{"compound": "Pb2ZrTiO6", "space_group": "R3m", "system": "point defect Ag_i, best-case growth conditions for incorporation, μ_Ag = 0 eV with the elemental standard state as zero", "method": "r2SCAN with HSE06 band edges", "remark": "a lower state may be missing; not checked against measurements", "ΔE_f(q = +3) with the Fermi energy at the VBM [eV]": -1.06, "ΔE_f(q = +2) with the Fermi energy at the VBM [eV]": -0.15, "ΔE_f(q = +1) with the Fermi energy at the VBM [eV]": 0.97, "ΔE_f(q = -1) with the Fermi energy at the VBM [eV]": 7.68, "defect formation enthalpy with the Fermi energy at midgap [eV]": 2.91}
{"compound": "Al2SbAs", "space_group": "P-4m2", "system": "P on Sb's site, an ordered alloy, in the growth that favours it most, with chemical potentials relative to the elements of -1.46 eV for P and -0.48 eV for Sb", "method": "r2SCAN+rVV10 with HSE06 band edges", "remark": "not checked against measurements", "ΔE_f(q = 0) with the Fermi energy at the VBM [eV]": 0.07, "defect formation enthalpy with the Fermi energy at midgap [eV]": 0.07}